At the HISS level, a (11-20) slab of Nb4NiInC2 [P-6m2, #187] (7.8 Å film) shows an E_vac − EF of 3.49 eV.
At the SOGGA level, a neutral O monovacancy (2-fold site) in Mg2V2O7 (magnesium pyrovanadate) [C2/m, #12] (33-atom cell, from the pure elements) (remark: doubtful: it includes the strain energy of another functional's geometry) shows a formation energy E_f of 3.80 eV.
At the HSE06 hybrid DFT level, a neutral Ni-on-Br antisite in FrNiBr3 [P63/mmc] (30-atom cell, from the pure elements) (remark: doubtful: it includes the strain energy of another functional's geometry) shows a formation energy E_f of 4.13 eV.
According to vdW-DF-C09, ScIBr [P2_1/m, #11] has a cell volume per atom of 28.5 Å³ per atom.
At the r²SCAN+rVV10 level, a Pb-on-Ga substitution in ScAg2GaS4 [I-4, #82] (1 in 5) shows a substitution energy E_sub of 1.90 eV.
At the r2SCAN meta-GGA level, BaAs3 [C2/m, #12] shows a heat of formation of -0.79 eV atom⁻¹.
According to r2SCAN meta-GGA, the (11-20) surface of TiNbMo4Ru2 [R-3m] (6.6 Å film) has a surface energy of 2.59 J/m².
According to HSE06 hybrid DFT, the (100) surface of MgHg2Zn2Te5 [Imm2] (6.7 Å film) has a surface energy of 0.24 J/m².
According to DFT (PBEsol), Hg3Zn2Te5 [R3m] has a c44 of 15.17 GPa, a VRH Poisson's ratio of 0.333, a polycrystalline longitudinal sound velocity of 3.051 km/s, a vt (polycrystal) of 1.528 km/s and a θD from the mean sound velocity of 161.0 K.
According to MACE-MPA-0 (machine-learned potential), Ga3AlSb4 [Amm2, #38] has a heat of formation of -0.17 eV atom⁻¹.
According to r2SCAN meta-GGA, a neutral In monovacancy in InAlPSb [P3m1, #156] (36-atom cell) has an average outward displacement of the defect's nearest neighbors of -0.415 Å and a largest displacement of a host atom of 0.553 Å.
At the GAM level, YZn2Al2 [I4/mmm, #139] shows a c33 of 135.1 GPa, a c44 of 82.09 GPa and a VRH Poisson's ratio of 0.243.
At the DFT-LDA level, SrAg2Si2 [I4/mmm, #139] shows a D(E) averaged from about 0.4 eV below to about 0.4 eV above EF of 0.309 states/eV per atom.
At the HSE06 hybrid DFT level, Li substituting for Al in Pt3Al [I4/mcm] (25% Li) shows a D(E) averaged from about 0.4 eV below to about 0.4 eV above EF of 0.522 states/eV per atom.
According to PET-OMat-S (machine-learned potential), HfTi2Cu3Ga3 [Amm2, #38] has a VRH shear modulus G of 61.77 GPa, a VRH-averaged elastic modulus E of 158.8 GPa, a Γ-point frequency of the computational cell's topmost phonon branch of 255.8 cm⁻¹, a mixing enthalpy with respect to P-62m HfCuGa and P-62m TiCuGa of 3.744 meV atom⁻¹, a VRH Poisson's ratio of 0.285 and a polycrystalline longitudinal sound velocity of 5.021 km/s.
According to vdW-DF-cx, the (010) surface of FeCo6Ga3 [P21/m] (6.0 Å film) has an E_vac − EF of 4.75 eV.